Computed values

Formula	Symmetry	Method	Result
trigonal ZrTiSe2Te2	P3m1, no. 156	r²SCAN+D3(BJ)	density of states within about 0.2 eV of the Fermi level 0.279 states/eV per atom
trigonal WTa2S5Te	P3m1, no. 156	DFT (PBEsol)	density of states within about 0.2 eV of the Fermi level 0.780 states/eV per atom
monoclinic YNi2B2	C2/c, no. 15	hybrid DFT (HSE06)	density of states within about 0.2 eV of the Fermi level 0.348 states/eV per atom
Zn2Si	Fm-3m	DFT (PBEsol)	density of states within about 0.2 eV of the Fermi level 0.215 states/eV per atom; mean Fermi velocity 10.13 10⁵ m/s; shear modulus (Hill average) 24.56 GPa; Young's modulus (Hill average) 67.20 GPa; elastic constant C11 107.6 GPa; elastic constant C12 73.22 GPa
orthorhombic PtRh3	Cmmm, no. 65	DFT-LDA	density of states within about 0.2 eV of the Fermi level 1.419 states/eV per atom; mean Fermi velocity 4.284 10⁵ m/s
cubic cadmium selenide	Fm-3m, no. 225	PBEsol+SOC	density of states within about 0.2 eV of the Fermi level 0.325 states/eV per atom; mean Fermi velocity 3.876 10⁵ m/s
TaPt2S3Se3	P3m1	DFT-LDA	density of states within about 0.2 eV of the Fermi level 0.262 states/eV per atom
tetragonal NbWV2Ge2	P4mm, no. 99	DFT-LDA	density of states within about 0.2 eV of the Fermi level 0.713 states/eV per atom